crystal; symmetry; case; functional; remark; mean electron effective mass [m_e]
Cd₅OTe₄; #119; at p = 2 GPa; PBEsol; -; 0.05
Mg₂Cd₂S₃Se; #35; -; LDA; -; 0.18
Li₄Sr₄As₃P; #6; at p = 1 GPa; PBEsol; -; 0.50
Ag₂InBS₄; #82; -; r2SCAN; -; 0.20
AgGaO₂; #156; -; HSE06; -; 0.27
BaAl2ZrO6; P21/c; -; vdW-DF-C09; doubtful; 0.88
BaBiSbB₂O₇; #146; -; r2SCAN; -; 0.62
Pb₂HgSnS₄; #166; -; PBEsol; doubtful: the gap is so narrow that the bands may be inverted; 0.15
MgZn₆S₆Se; #160; at p = 0.5 GPa; SG4; -; 0.16
TlVF₈; #38; -; r2SCAN; -; 0.56
BiOI; -; 2D sheet, isotropic in-plane strain of +2.25%; rSCAN; -; 0.19
C₁₈H₁₀S₄; #2; at p = 8 GPa; r2SCAN+rVV10; -; 0.51
In6WO12; R-3; +1.8% shear strain between [1-100] and [0001]; PBEsol; -; 0.24
ScBiO4; Cmmm; at 2 GPa; HSE06; -; 0.28
CsTlCu2Br4; I222; on the lattice of CsTlCu2Cl4; r2SCAN; -; 3.84
Ni2SiO4; Fd-3m; +3% biaxial strain in the (001) plane; PBEsol; -; 1.06